We ran r²SCAN+rVV10 on the reaction C3H8(g) → CH(CH3)2* + H* (dissociative adsorption; CH(CH3)2 goes to the Si atom and H to the C atom) at an atom of a step's edge and the lower terrace's nearest (bare Si and bare C) on otherwise H-terminated 4H-SiC(000-1) with bilayer steps (2.62 nm² supercell) and found that its C–Si distance for the bond formed in the reaction, in the product is 1.98 Å and its H–C distance for the bond formed in the reaction, in the product is 1.09 Å.

When the reaction AlMe2(OiPr) → AlC4H10O* + CH3* (AlMe2(OiPr) = isopropoxodimethylaluminium) on amorphous SiO2 surface with an OH density of 4.1 nm⁻² (surface cell area 1.45 nm²) is calculated with r²SCAN+rVV10 (remark: one patch of a glass that a learned potential made; the slab has a lower form), the C-Si distance of the bond formed in the reaction, in the product geometry is 1.83 Å.

When the reaction C2H4(g) → C2H4* (addition to dangling bonds; one C atom bonds to each site) at two neighbouring rebonded atoms at a step's foot (bare Si and bare Si) on otherwise H-covered Si(001)-2×1 with rebonded SB steps (4.73 nm² cell) is calculated with r²SCAN+rVV10, the length of the shorter of the two newly formed C–Si bonds in the product is 1.94 Å and the length of the longer of the two newly formed C–Si bonds in the product is 1.95 Å.